Computed values

[rev-vdW-DF2] H2 adsorbed on O-precovered (14.8 nm⁻²) Si-terminated Mo3Si(110), 1.35 nm² cell (remark: the surface itself rearranges; the layer rearranges into a lower form than its reference): intra-adsorbate H–H bond length = 0.75 Å